Simulation summary

r2SCAN run on La2Ni4CuGa3 in P-4m2 finished: 5d-projected electron count per La site in the occupied bands = 2.2, occupied La 5d band center relative to the Fermi level = -2.64 eV, 4f-projected electron count per La site in the occupied bands = 0.2, occupied La 4f band center relative to the Fermi level = -1.73 eV, 3d-projected electron count per Ni site in the occupied bands = 8.9, occupied Ni 3d band center relative to the Fermi level = -1.78 eV